Within HSE06, a Rh substitutional on Sn (Rh_Sn) in rutile stannic oxide (net spin 2 μB at charge +1 and 1 μB at charge 0) (remark: such barriers missed their lab check, and real ones can be far lower) is found to have a classical barrier to electron trapping by the defect in charge state +1, from configuration-coordinate curves of 0.62 eV, a Marcus activation energy for electron capture by the defect in charge state +1 of 0.65 eV, a classical barrier to hole trapping by the defect in charge state 0, from configuration-coordinate curves of 0.04 eV and a Marcus activation energy for hole capture by the defect in charge state 0 of 0.03 eV. the reaction of Ta(OH)2F3 with H2O to form Ta(OH)3F2 and HF in the gas phase was studied in transition-state theory with Eckart tunneling on PBE0-D3(BJ)//ωB97X-D3(BJ) (remark: the same calculation in ωB97M-V missed its lab check on rates), where its log₁₀ of the rate coefficient in cm³ molecule⁻¹ s⁻¹ at 100 °C in the high-pressure limit equals -16.1, its log₁₀ of the rate coefficient in cm³ molecule⁻¹ s⁻¹ at 200 °C in the high-pressure limit equals -15.3, its log₁₀ of the rate coefficient in cm³ molecule⁻¹ s⁻¹ at 300 °C in the high-pressure limit equals -14.8 and its log₁₀ of the rate coefficient in cm³ molecule⁻¹ s⁻¹ at 400 °C in the high-pressure limit equals -14.4. Within ωB97M-V/SMD//B3LYP-D4 with 12 explicit outer waters, [Cd(C2H3N3)2(H2O)4]²⁺ in aqueous solution (octahedral, singlet, ligand bound by 2 ring N, protonated at ring N ×2; ligand, in any protonation state: 1,2,4-triazole) is found to have a combined IAO charge of all outer-sphere H2O molecules of 0.37 e. Within HSE06, N on P's site next to O on P's site in zinc-blende GaP in F-43m (charge 0, spin 1/2, about Cs symmetry, nucleus: O with 3 Ga at 1.98 to 2.00 Å, part of the defect, 3.08 Å from the atom with the most spin) is found to have an isotropic part of the ¹⁷O hyperfine tensor of -91.4 MHz, an axial component of the ¹⁷O hyperfine tensor, (A∥ − A_iso)/2 of -5.67 MHz, a nuclear quadrupole coupling constant of ¹⁷O of 7.02 MHz, an EFG asymmetry (Vxx − Vyy)/Vzz of 0.00, a spin density integrated over the atom's Voronoi cell of 0.072 electrons and a spin-up minus spin-down s occupation in the atom's PAW sphere of 0.010 electrons. A Be–S defect pair (Be_Al–S_N) in wurtzite aluminium nitride in P63mc, no. 186 (in its lowest form at each charge) was studied in DD-r²SCAN (remark: not checked against measurements), where its Ω_rel at q = 0 equals 6.9 Å^3, its slope of the defect formation energy versus biaxial strain in the (001) plane (tensile positive) for charge state 0 equals -148 meV/%, its dE_f/dε for uniaxial stress ∥ [100] (ε > 0 in tension, q = 0, min. over orientations) equals -61 meV/% and its highest slope of formation energy vs. tensile strain among defect orientations, uniaxial stress along [100], charge 0 equals -35 meV/%. Within r2SCAN, an O atom (bonded to 1 Ga and 3 Zn; 3.69 Å from the defect) at an O vacancy holding one H (charge +1; as H on metal; the missing O was bonded to 1 Ga and 2 Zn; nearest metals Ga at 1.7 Å, Zn at 1.9 Å, Zn at 3.3 Å, Zn at 3.3 Å and Ga at 3.3 Å) in a-GaZnO (Ga:Zn = 1:2) (remark: not checked against measurements; a learned potential made the glass; without the cell's charged background, about 0.2 eV higher per unit of positive charge; with the core hole its sign may differ) is found to have an initial-state ΔBE(O 1s) vs. the O mean in the defect-free film of -0.07 eV and an initial-state ΔBE(O 1s) vs. the same atom without the defect of -0.06 eV. Within r²SCAN ΔSCF, an In atom (neighbours O at 2.11, 2.21, 2.22, 2.23, 2.45 and 2.51 Å; H at 1.92 Å; nearest metal In at 3.33 Å; 1.92 Å from the defect) at an O vacancy with one H 3.8 Å away (charge -1; as H on metal; the missing O was bonded to 3 In; the metals nearest to the vacant site are In at 1.8 Å, In at 1.9 Å, In at 2.2 Å, In at 3.5 Å and In at 3.5 Å) in a-In2O3 (remark: not checked against measurements; a learned potential made the glass; it may ionize in a larger cell; metals trap two of the electrons, and in HSE06 such forms are almost never as stable as charge +1; without the cell's charged background, about 0.2 eV higher per unit of positive charge) is found to have a XPS chemical shift ΔEb of the In 3d level relative to its mean in the defect-free film of -0.03 eV. Within rev-vdW-DF2, the band of the symmetric Ti-F stretch of F bonded to two Ti (mixed with the motion of the slab's own bonds; 6 modes per cell) on fluorinated rutile TiO2(110), with 5.2 terminal F and 5.2 bridging F per nm² (1.1 nm² cell) (remark: not checked against measurements; one of several forms of this termination; less sure, as it couples to atoms that were held) is found to have an IR band intensity per simulation cell (electric field along the surface normal) of 61 km/mol. Within CCSD(T)//PBE0-D3(BJ), the gas-phase reaction NiCl2(py) → NiCl2 + pyridine (py: pyridine) (remark: the program warned about an electronic state) is found to have a bond dissociation enthalpy at 298 K of 141.5 kJ mol⁻¹. H-decorated P_Ge near the (001) Ge–GeO2 interface (3.6 Å into the Ge from interface 1) was studied in r2SCAN (remark: one site in one model; not checked against measurements), where its binding energy referenced to interstitial hydrogen 6.3 Å inside the germanium (positive when bound, Fermi level at the germanium valence band edge) equals 0.64 eV, its binding energy with respect to the hydrogen interstitial 6.3 Å deep in the germanium (positive when bound) for a Fermi level in the middle of the germanium band gap equals 0.91 eV and its H binding energy referenced to an interstitial site 6.3 Å inside the Ge (Fermi energy at the CBM of Ge, positive if favorable) equals 0.98 eV. Within rev-vdW-DF2 + harmonic transition-state theory, inward diffusion of F at the Si-terminated Mo3Si(110) surface (the most weakly bound atom of an adsorbed layer of 10.3 F atoms/nm² (7 per cell), with the others left on the surface, from its most stable site up to 2.15 Å deep to that 2.15 to 4.3 Å deep) (remark: not checked against measurements) is found to have a log₁₀ rate constant (s⁻¹) at 200 °C of 12.3, a log₁₀ rate constant (s⁻¹) at 300 °C of 12.4 and a log₁₀ rate constant (s⁻¹) at 400 °C of 12.5. Within HSE06 + one-dimensional multiphonon theory, a Ga–O defect pair (Ga_Zn–O_i) in indium gallium zinc oxide (InGaZnO4) in P2/m, no. 10 (with its cations ordered, net spin 1 μB at charge 0 and 0 μB at charge -1) (remark: one charge is never the lowest (negative U); depends on where the coupling is taken; such values missed their lab check badly, and real capture can be far faster) is found to have a direct multiphonon electron capture cross-section at 300 K, charge state 0 of 3.8e-17 cm², a direct multiphonon electron capture cross-section at 150 K, charge state 0 of 4.1e-17 cm², a direct multiphonon electron capture cross-section at 450 K, charge state 0 of 3.3e-17 cm², a direct multiphonon electron capture coefficient at 300 K for the defect in charge state 0 of 8.8e-10 cm³/s and an activation energy of the electron capture cross-section near 300 K, charge state 0 of -0.01 eV. Within PBEsol ΔSCF on r²SCAN+rVV10 geometries, a surface Ni atom (bonded to 4 Si, and to Cl of the adsorbate; 0.2 Å above the adsorbate-free surface's top heavy atom) beside intact adsorbed AlMeCl2 on pristine (010) facet of Pnma NiSi (smallest lattice constant b) (coverage 0.89 per nm²) (remark: its lab check passed, but had no case like this; the thin slab distorts; the surface is metastable, as it has a lower form; its calibration, in a metal, may not carry over; at best metastable, as a reacted form is lower) is found to have a binding energy of the Ni 2p3/2 photoemission line (zero at the Fermi level, calibrated using one measured line) of 852.85 eV. heavily scandium-doped AlN (P63mc, 2.78% of the aluminum replaced, 1.3×10²¹ dopant atoms/cm³) (periodic array of neutral dopants, at the undoped r2SCAN lattice, no spin-orbit coupling) was studied in LAK on r²SCAN geometries (remark: the same calculation in HSE06 missed its lab check), where its computed change in Eg with doping (host-like valence edge to host-like conduction edge) equals 0.051 eV. A Zn atom (with a share of the trapped electrons; neighbours O at 1.93 and 1.96 Å; H at 2.05 Å; nearest metal Zn at 2.35 Å; 1.82 Å from the defect) at an O vacancy with one H 2.6 Å away (charge -1; as H on metal; the missing O was bonded to 1 Ga and 2 Zn; the metals nearest to the vacant site are Zn at 1.4 Å, Zn at 1.5 Å, Zn at 1.8 Å, Ga at 2.5 Å and Zn at 2.9 Å) in amorphous Ga-Zn oxide (Ga:Zn = 1:5) was studied in r2SCAN (remark: a learned potential made the glass; it may ionize in a larger cell; metals trap two of the electrons, and in HSE06 such forms are almost never as stable as charge +1), where its change in s-orbital occupation in the atomic sphere relative to the same atom in the defect-free structure equals 0.12. Within RPBE//rev-vdW-DF2, SiBrI* → SiI* + Br* on Si-terminated ZrSi2(021) (c < a < b) (remark: not checked against measurements) is found to have a reaction energy at infinite separation of the adsorbed species of -0.94 eV. Within r²SCAN+rVV10, anion-doped polar o-HfO2 with 3.12% of the anion sites occupied by N and 1.56% of the O sites vacant as charge compensation ((111) film at +2% biaxial strain, Hf32O61N2 cell, uniform polarization reversal with the polar and spacer layers swapping roles) (remark: not checked against measurements) is found to have an E_reversed − E_initial (dopants fixed in place) of 24.7 meV per formula unit, a half the switched polarization along c of 45.8 μC cm⁻² and an out-of-plane spontaneous polarisation of 26.1 μC cm⁻². Within G0W0@ωB97X-D3(BJ)//ωB97X-D3(BJ), gaseous W(tBu)F5 (name: (tert-butyl)pentafluorotungsten) (remark: not checked against measurements) is found to have an IE of occupied level 1, numbered from the top with degenerate levels merged of 10.5 eV, an IE of occupied level 2, numbered from the top with degenerate levels merged of 12.6 eV, an IE of occupied level 3, numbered from the top with degenerate levels merged of 13.7 eV, an IE of occupied level 4, numbered from the top with degenerate levels merged of 14.0 eV, an IE of occupied level 5, numbered from the top with degenerate levels merged of 14.4 eV and an IE of occupied level 6, numbered from the top with degenerate levels merged of 14.5 eV. Within HSE06-D3(BJ)//r²SCAN+rVV10, the reaction Fe* + 2 Cl* + 2 pyridine(g) → Fe vacancy + FeCl2(py)2(g) (py = pyridine) at a top Fe atom (originally bonded to 5 Cl) on FeCl2 surface with (10-14) orientation (1.50 nm² cell) (remark: not checked against measurements; includes a rearrangement of the surface; the vacancy's form may be peculiar to r2SCAN+rVV10) is found to have an energy change of the overall reaction per etched atom of 1.13 eV. An O atom (bonded to 3 In and 1 Ga; 3.42 Å from the defect) at an O vacancy (charge 0; the missing O was bonded to 4 In; nearest metals In at 1.8 Å, In at 2.0 Å, In at 2.4 Å, In at 2.6 Å and In at 3.3 Å) in a-InGaO (In:Ga = 3:1) was studied in HSE06 on r²SCAN geometries (remark: such values missed their lab check; a learned potential made the glass; it may ionize in a larger cell; the sign means little, as η is near 1), where its C_Q(¹⁷O) equals 1.62 MHz. Within r²SCAN-D4/SMD//B3LYP-D4, Si–N bond scission by aqueous HF/H3PO4 in the SiN_x model cluster Si(NH2)F2-NHSiH3 (3 further explicit waters, etchant at 1 mol/L, its parts already together, an alternative to the lowest path found, associative path) (remark: this method missed its lab check; ωB97M-V's Si-N barriers are far below those from measured etch rates) is found to have a Gibbs free energy of activation ΔG‡ at 25 °C for the greatest climb from the reactants or any previously reached minimum of 81.3 kJ mol⁻¹. Within PBEsol ΔSCF on r²SCAN+rVV10 geometries, a Si atom (in C8H20N2Si; bonded to 2 N, and to 2 Ir of the surface) of reacted SiH2(NEt2)2 (split into C8H20N2Si (on Ir) and 2 × H (on Ir)) on bare Ir(111) surface (coverage 0.63 per nm²) (remark: its lab check passed, but had no case like this; other products may be lower) is found to have a binding energy of the Si 2p3/2 photoemission line (zero at the Fermi level, calibrated using one measured line) of 100.31 eV. GaN(10-10) with NH2 singly capping each uppermost Ga and H singly capping each uppermost N, at an adsorbed HF loading of 1.0 per nm² (0.99 nm² cell) was studied in r²SCAN+rVV10 (remark: from a provisional projection), where its initial-state average ICOHP of the back bonds to N left unbroken, for surface Ga that gains 1 added F neighbors equals -5.46 eV and its avg. ICOHP (Ga–N back bonds, intact), after modification, surface Ga bound to 1 added F equals -5.81 eV. Within LAK on r²SCAN geometries, a metal with a share of the trapped electrons at interstitial H (charge -1; with two electrons trapped on metals) in amorphous In-Ga-Zn oxide (In:Ga:Zn = 1:4:1) (remark: such values missed their lab check, which had only other elements; a learned potential made the glass; some sites may ionize in a larger cell; some sites aren't minima in HSE06; most sites include a lasting rearrangement of the glass; most sites are probably less stable than at charge +1) is found to have a mean absolute ¹¹⁵In NQCC (C_Q) for the 8 sites with 5 O in the first coordination shell of 258 MHz. Within r2SCAN, interstitial B in Ni2Al3 in P-3m1 (another low site, B takes a site of Ni and pushes that atom out, B next to 8 Al and 3 Ni, host Ni displaced off the lattice sites, 0.23 Å from the nearest ideal Ni site) is found to have a d_min(B-Al) of 2.30 Å and a d_min(B-Ni) of 2.44 Å. A C atom (in C5HF6O2; bonded to 3 F and C; one of 2 alike) of reacted hexafluoroacetylacetone (enol) (split into C5HF6O2 (on Zr) and H (on O)) on bare monoclinic ZrO2(-111) (coverage 0.75 per nm²) was studied in HSE06 ΔSCF on r²SCAN+rVV10 geometries (remark: not checked against measurements; other products may be lower), where its C 1s binding energy shift referenced to gas-phase 1,1,1,5,5,5-hexafluoro-2,4-pentanedione (C bonded to 3 F and C), mean over 2 such atoms equals -1.16 eV. Within a mean-field microkinetic model on r²SCAN+rVV10//rev-vdW-DF2 (worse than guessing on published processes), ABC-type thermal ALD of W on W(110) (A = W(C6H6)2, B = O2, C = CH3OH) (doses: 10 Pa for 2 s then 100 Pa for 10 s then 100 Pa for 10 s, with 5 s purges) (remark: this model missed its lab check; the model has no sink for the precursor's carbon, so any that stays limits growth; saturation is unsure, as dense layers rebuild the surface; no growth of W, with solid W17O47 favoured; that may be false, as this functional puts deposition too far uphill; the lack of growth may be false, as a ligand can't leave in the model) is found to have a net areal density of W atoms added per cycle at 100 °C of 0.00 atoms/nm² and a net areal density of W atoms added per cycle at 200 °C of 0.00 atoms/nm². An ordered monolayer of the thiol C7H8S (R-SH → RS* + ½ H2, R = benzyl) on clean RuAl(110) (3.99 molecules per nm², 2 per cell) was studied in optB88-vdW on rev-vdW-DF2 geometries (remark: not checked against measurements; r2SCAN+rVV10's magnetism here may be an artefact), where its monolayer formation energy per molecule from the uncoated substrate and the vapor (negative values favorable) equals -2.62 eV. near-interface Ga dangling bond (N3 backbonds) + OH, SiO2 on polar Al0.25Ga0.75N (0.6 Å into the Al0.25Ga0.75N from interface 1, the metal face, (0001), of Al0.25Ga0.75N against SiO2) was studied in HSE06 (remark: one site in one model; a lower structure may be missing; the passivant also bonds to other atoms; this method missed its lab check), where its Fermi level position above the Al0.25Ga0.75N VBM where the stable charge state changes between +2 and 0 equals 0.08 eV. An O atom (neighbours Zn at 1.97 Å (which has 4 O), Zn at 2.06 Å (5 O), In at 2.17 Å (6 O), Zn at 2.41 Å (4 O); 2.59 Å from the defect) at an O vacancy with one H 2.6 Å away (charge -1; as H on metal; the missing O was bonded to 2 In and 1 Zn; the metals nearest to the vacant site are Zn at 1.7 Å, In at 1.7 Å, In at 1.9 Å, In at 3.2 Å and Zn at 3.7 Å) in a-InZnO (In:Zn = 1:2) was studied in LAK ΔSCF on r²SCAN geometries (remark: not checked against measurements; a learned potential made the glass; metals trap two of the electrons, and in HSE06 such forms are almost never as stable as charge +1; without the cell's charged background, about 0.2 eV higher per unit of positive charge), where its XPS chemical shift ΔEb of the O 1s level relative to its mean in the defect-free film equals -0.69 eV. Within r²SCAN+rVV10, the reaction Br(g) → Br(surface) on Br-covered InP(110) at a coverage of 10.9 Br atoms/nm², starting from the clean surface (1.47 nm² cell) (remark: this method missed its lab check on metals; a rebuilt layer, which a real surface needn't reach) is found to have a cumulative average reaction energy up to this coverage, starting from zero of -2.60 eV. Within HSE06 on r²SCAN geometries, an O atom (bonded to 3 Ga; 2.82 Å from the defect) at interstitial H (charge -1; as a hydroxyl; nearest metals Ga at 2.5 Å, Ga at 2.5 Å, Ga at 2.7 Å, Ga at 3.2 Å and Ga at 3.2 Å) in a-Ga2O3 (remark: such values missed their lab check; a learned potential made the glass; metals trap two of the electrons) is found to have a C_Q(¹⁷O) of 5.84 MHz.